Mg4AuBi2Sb3 [Pm], +1.2% uniaxial strain along [100]; DFT (PBE); strain energy per atom 0.386 meV atom⁻¹; σ (uniaxial, tension positive) 0.319 GPa
YScGa4N6 (yttrium scandium gallium nitride) [Cm], -0.8% biaxial strain in the (100) plane; r2SCAN meta-GGA; strain energy per atom 1.233 meV atom⁻¹; half-trace of the in-plane stress tensor (compression negative) -1.941 GPa
K2NiF4-type Ba2SnO4, +1.5% biaxial strain in the (110) plane; BLYP; strain energy per atom 4.484 meV atom⁻¹; half-trace of the in-plane stress tensor (compression negative) 2.639 GPa
InAl5P2As4 [Pmm2], -1.2% biaxial strain in the (010) plane; GFN1-xTB (tight binding); strain energy per atom 2.241 meV atom⁻¹; half-trace of the in-plane stress tensor (compression negative) -1.346 GPa
antiperovskite Y3InC, -2.4% biaxial strain in the (110) plane; r2SCAN meta-GGA; strain energy per atom 18.03 meV atom⁻¹; half-trace of the in-plane stress tensor (compression negative) -5.184 GPa
LaIr3GeSi [P6/mmm], -4.5% biaxial strain in the (0001) plane, other dimensions held; PET-OMat-S (machine-learned potential); strain energy per atom 103.4 meV atom⁻¹; half-trace of the in-plane stress tensor (compression negative) -23.83 GPa
ScAl2N3 (scandium aluminum nitride) [P3m1], +2% biaxial strain in the (0001) plane; DFT (PBEsol); strain energy per atom 10.32 meV atom⁻¹; half-trace of the in-plane stress tensor (compression negative) 6.991 GPa
Na5H7Se4O18 [P-1], -1.2% biaxial strain in the (010) plane; DFT (PBEsol); strain energy per atom 0.898 meV atom⁻¹; half-trace of the in-plane stress tensor (compression negative) -0.735 GPa
BaSrRu2O6 (barium strontium ruthenium oxide) [P4/mmm], -4.5% biaxial strain in the (001) plane, other dimensions held; SevenNet-l3i5 (machine-learned potential); strain energy per atom 65.53 meV atom⁻¹; half-trace of the in-plane stress tensor (compression negative) -19.29 GPa
intermetallic ZrCo2 [Fd-3m], +1% biaxial strain in the (001) plane; PET-OMat-S (machine-learned potential); strain energy per atom 1.961 meV atom⁻¹; half-trace of the in-plane stress tensor (compression negative) 2.236 GPa
SnSSe [Cm], +1% biaxial strain in the (001) plane; PET-OMat-S+D3(BJ) (machine-learned potential); strain energy per atom 1.082 meV atom⁻¹; half-trace of the in-plane stress tensor (compression negative) 0.682 GPa
A-site-ordered perovskite BaLaCo2O6, +4.5% shear strain between [001] and [110]; PET-OMat-S (machine-learned potential); strain energy per atom 7.039 meV atom⁻¹; shearing stress (τ) 4.102 GPa
CdZnSSe [Pmm2], +2% biaxial strain in the (010) plane; DFT (PBEsol); strain energy per atom 5.817 meV atom⁻¹; half-trace of the in-plane stress tensor (compression negative) 2.079 GPa
ordered In0.375Al0.625N [P3m1], +4.5% uniaxial strain along [0001], other dimensions held; PET-OMAD-S (machine-learned potential); strain energy per atom 24.32 meV atom⁻¹; σ (uniaxial, tension positive) 13.85 GPa
GaAl2As3 (gallium aluminum arsenide) [P3m1], -2.4% biaxial strain in the (0001) plane; DFT (PBE); strain energy per atom 13.46 meV atom⁻¹; half-trace of the in-plane stress tensor (compression negative) -3.939 GPa
RbKCu2O4 (rubidium potassium copper oxide) [Amm2], +1.6% biaxial strain in the (001) plane; DFT (PBEsol); strain energy per atom 2.633 meV atom⁻¹; half-trace of the in-plane stress tensor (compression negative) 1.522 GPa
KInClBr [P4mm], +1% biaxial strain in the (100) plane; DFT (PBEsol); strain energy per atom 0.523 meV atom⁻¹; half-trace of the in-plane stress tensor (compression negative) 0.488 GPa
ordered In0.5Ga0.5N [P3m1], +3% biaxial strain in the (11-20) plane; DFT (PBE); strain energy per atom 20.45 meV atom⁻¹; half-trace of the in-plane stress tensor (compression negative) 7.782 GPa
intermetallic CoAg [P-6m2], -1% biaxial strain in the (11-20) plane; EAM (force field); strain energy per atom 1.715 meV atom⁻¹; half-trace of the in-plane stress tensor (compression negative) -1.897 GPa
ordered W0.5Mo0.5O3, isolated sheet, -0.75% biaxial strain in its plane; DFT (PBEsol); strain energy per atom 1.940 meV atom⁻¹; mean normal membrane stress (tension positive) -1.743 N/m
14H-SiC [P3m1], -0.75% biaxial strain in the (10-10) plane; DFT (PBE); strain energy per atom 2.032 meV atom⁻¹; half-trace of the in-plane stress tensor (compression negative) -4.111 GPa
PbZrO3 (lead zirconium oxide) [P4mm], +1% biaxial strain in the (001) plane; PET-MAD-S 1.6 (machine-learned potential); strain energy per atom 2.129 meV atom⁻¹; half-trace of the in-plane stress tensor (compression negative) 2.325 GPa
tetragonal Zn3P2, +1% biaxial strain in the (100) plane; DFT (PBEsol); strain energy per atom 1.329 meV atom⁻¹; half-trace of the in-plane stress tensor (compression negative) 1.176 GPa
Ga2ScN3 [P63mc], +2.4% uniaxial strain along [11-20], other dimensions held; DFT (PBE); strain energy per atom 5.870 meV atom⁻¹; σ (uniaxial, tension positive) 6.016 GPa